First-principles data

## NbGeC2 in P3m1
DFT (PBEsol) results
average volume per atom: 12.9 Å³ per atom

## PtCuAl2 in Cm
SevenNet-0 (machine-learned potential) results
enthalpy of formation: -0.64 eV per atom

## Sn3PbSe2Te2 in I4/mmm, -1.5% biaxial strain in the (001) plane
PBE+SOC results
strain energy E$_{s}$: 5.675 meV/atom
direction-averaged in-plane stress σ$_{ip}$ (positive for tension): -2.033 GPa

## HfZrO4 in P-4m2, +2.4% biaxial strain in the (100) plane, other dimensions held
HSE06@PBE results
computed E$_{g}$^dir: 6.266 eV